Computed values

We ran r2SCAN meta-GGA on ordered Mn3Ge0.5Si0.5 (P4/mmm) and found that its electrons per atom (filled shells, Mn 3d) is 5.7, its band centre from the Fermi level (filled shells, Mn 3d) is -2.63 eV, its electrons per atom (filled shells, Ge 4s) is 1.5, its band centre from the Fermi level (filled shells, Ge 4s) is -9.57 eV, its electrons per atom (filled shells, Ge 4p) is 3.4 and its band centre from the Fermi level (filled shells, Ge 4p) is -3.97 eV.
When CaHf(SO4)3 (R3c) is calculated with r2SCAN meta-GGA, the mean electron effective mass is 4.60 m_e.
We ran r2SCAN+U on Li2MnSn3O8 (R-3m) and found that its quadrupole coupling size (Mn) is 23.6 MHz, its highest NQR line (Mn) is 7.09 MHz, its field gradient Vzz (Sn) is 10.5 ×10²¹ V/m² and its field gradient's asymmetry (Sn) is 0.35.
When LiBaGdS3 (Cmcm) is calculated with r2SCAN shifted to the HSE06 gap, the onset of direct absorption at 1 per μm is 3.26 eV, the calculated onset above band gap is 0.48 eV, the onset of direct absorption at 10 per μm is 3.92 eV, the direct absorption at 589 nm is 0.00 per μm and the efficiency of an ideal solar cell 0.5 μm thick by direct absorption is 2.5 %.
When SrPd5In7 (Imm2) is calculated with r2SCAN meta-GGA, the colour CIELAB (L*) is 81, the colour CIELAB (a*) is 1, the colour CIELAB (b*) is 6 and the colour CIELAB (C*) is 6.
We ran r2SCAN meta-GGA on Sc3Ni8Cu (R3m) and found that its elastic constant (C11) is 267 GPa, its elastic constant (C12) is 117 GPa, its elastic constant (C13) is 103 GPa, its elastic constant (C33) is 277 GPa, its elastic constant (C44) is 64.3 GPa and its elastic constant (C14) is -10.9 GPa.
We ran r2SCAN meta-GGA on BaSr2PdO5 (Immm) and found that its nearest neighbours (Pd–O) is 1.97 Å, its nearest neighbours (Sr–O) is 2.46 Å and its nearest neighbours (Ba–O) is 2.93 Å.
We ran r2SCAN meta-GGA on La2CuSi3 (Imm2) and found that its states at the Fermi level is 0.46 per eV per atom.
We ran r2SCAN+rVV10 shifted to the HSE06 gap on K2SiCl6 (Fm-3m) and found that its refractive index at long wavelengths is 1.73, its electronic permittivity is 2.99, its refractive index at 589 nm is 1.75, its Abbe number is 49, its onset of direct absorption at 1 per μm is 5.03 eV and its calculated onset above band gap is 0.73 eV.
When Rb2TcCl4F2 (C2/m) is calculated with r2SCAN+rVV10, the electron density of states mass is 20 m_e, the effective density of conduction states at 300 K is 2.3e+21 per cm³, the distance to the next conduction band of its spin is 0.46 eV, the hole mass is 6.3 m_e, the hole density of states mass is 9.5 m_e and the effective density of valence states at 300 K is 7.4e+20 per cm³.
When CaRh2Si2 (I4/mmm) is calculated with r2SCAN meta-GGA (remark: metallic, and in good metals electrons carry most of the heat), the bulk over shear modulus is 1.57, the longitudinal sound speed is 6.34 km/s, the transverse sound speed is 3.72 km/s, the mean sound speed is 4.13 km/s, the Debye temperature is 481 K and the minimum lattice thermal conductivity is 1.2 W/(m K).
We ran r2SCAN meta-GGA on ZrNbGa6 (P4/mmm) and found that its resistivity times mean free path along worst axis is 35.4 ×10⁻¹⁶ Ω m².
When Ti5Ru4Cu (P4/mmm) is calculated with r2SCAN meta-GGA, the mean interband ε2 from 800 to 2500 nm is 25.
We ran r2SCAN+rVV10 on KMgInP2 (C2/m) and found that its nearest neighbours (Mg–P) is 2.54 Å, its nearest neighbours (In–P) is 2.55 Å and its nearest neighbours (K–P) is 3.21 Å.
We ran r2SCAN meta-GGA on NpCoBeP2 (I-4m2) and found that its volume is 14.2 Å³/atom.
We ran r2SCAN meta-GGA on YScNiZn (F-43m) and found that its elastic constant (C11) is 133 GPa, its elastic constant (C12) is 60.4 GPa and its elastic constant (C44) is 20.7 GPa.